Simulation summary

compound & space group & functional & Sr-site bond length averaged over the 5 nearest neighbours [Å] \\
\hline
Sr2LaTaO6 & C2/m & HSE06 & 2.563 \\